Within rev-vdW-DF2, NH adsorbed on C-precovered Rh(111) with 4.0 C atoms per nm² (cell cross-section 1.01 nm^2) (remark: the layer rearranges into a higher form than its reference, and a lower one may exist) is found to have a shortest bond from adsorbate N to surface Rh of 1.97 Å and a N-H bond length within the adsorbate of 1.03 Å.